DFT results

- monoclinic lutetium aluminum tantalum oxide LuAlTa<sub>2</sub>O<sub>8</sub> [P2, No. 3]: MACE-MPA-0 (machine-learned potential) shear modulus (VRH average) 63.51 GPa, Young's modulus (Voigt–Reuss–Hill average) 170.6 GPa, ν (Hill average) 0.344, v<sub>L</sub> (polycrystal) 5.670 km s⁻¹, polycrystalline transverse sound velocity 2.768 km s⁻¹, elastic Debye temperature θ<sub>D</sub> 409.5 K
- Ba2SrZr3O9 [Pmm2]: MACE-MPA-0 (machine-learned potential) minimum optical phonon frequency ω<sub>min</sub> at the Γ point (imaginary modes negative) 51.47 cm⁻¹
- Pt3Sb2Se2 [I213]: MACE-MPA-0 (machine-learned potential) average volume per atom 21.8 Å³/atom
- Pb2MgH6 [I4/mmm]: r²SCAN E<sub>form</sub> 0.29 eV/atom
- trigonal tantalum molybdenum sulfide Ta<sub>4</sub>MoS<sub>8</sub> [P-3m1, No. 164]: optB88-vdW average volume per atom 18.2 Å³/atom
- tetragonal yttrium cobalt silicide YCo<sub>2</sub>Si<sub>2</sub> [I4/mmm, No. 139]: GGA-PBEsol c-axis resistivity scaling figure of merit (ρ<sub>0λ</sub>) 10.77 10⁻¹⁶ Ω m²
- tetragonal sodium manganese vanadium fluoride NaMnVF<sub>6</sub> [P4<sub>2</sub>nm, No. 102], (001) in-plane biaxial strain of -0.5%: r²SCAN unit-cell parameter a 4.824 Å, c 9.747 Å, density ρ 3.557 g/cc, average nearest-neighbor distance ⟨d<sub>NN</sub>⟩ 1.989 Å, minimum first-shell coordination distance d<sub>min</sub> of F 1.930 Å, longest F–neighbour distance in the first coordination sphere 2.484 Å
- trigonal barium strontium niobium oxide Ba<sub>3</sub>SrNb<sub>2</sub>O<sub>9</sub> [P-3m1, No. 164], lattice fixed to that of Ba<sub>3</sub>SrRu<sub>2</sub>O<sub>9</sub>: GGA-PBEsol theoretical band gap 3.01 eV